Computed values

formula  case  method  remark  post-impact energy of the relaxed slab and all species leaving it, kinetic energy excluded, with respect to the original slab and the isolated projectile [eV]
F/Si(100) at a coverage of 16.9 atoms/nm² (starting from the clean p(2×2) buckled-dimer surface)  one impact of a neutral 25 eV Ar atom, 0° incidence (along the normal), aimed 0.1 Å from the top Si atom, passing an F 0.7 Å above the top at 1.43 Å and another F 0.7 Å above the top at 1.53 Å, slab temperature 0 K  RPBE on r²SCAN geometries  not checked against measurements; one trajectory, not a mean  3.39